Calculations on graphite (C) (P6₃/mmc) (+3.6% shear strain between [11-20] and [0001]) with GFN1-xTB (tight binding) yield a lowest ω_opt(Γ) (< 0 if imaginary) of 21.78 cm-1.
With MACE-MPA-0 (machine-learned potential), we obtain for In4Al2NAs5 (Pm) (on the lattice of In4Al2NP5) a lowest ω_opt(Γ) (< 0 if imaginary) of 40.10 cm-1.
With r2SCAN+D3(BJ), we obtain for HBr phase III a lowest ω_opt(Γ) (< 0 if imaginary) of 44.67 cm-1.
With BLYP, we obtain for NbAs (I4₁md) a lowest ω_opt(Γ) (< 0 if imaginary) of 133.5 cm-1.